| Formula | Case | Method | Remark | Common logarithm of the forward reaction rate coefficient (per second, from the adsorbed state) at 250 °C |
|---|---|---|---|---|
| amorphous SiO2 with 4.1 OH per nm² | reaction O-H* + HfCl4 → O-HfCl3* + HCl at a full inhibitor layer of methanesulfonic acid (bound by MeSO3H + OH* → CH3SO3* + H2O; 3.4 per nm²), 1.45 nm² cell, gas at 10 Pa | transition-state theory on ωB97M-V//r2SCAN+rVV10 | not checked against measurements; one patch of a glass that a learned potential made; the slab has a lower form; with estimated vibrations | -2.4 |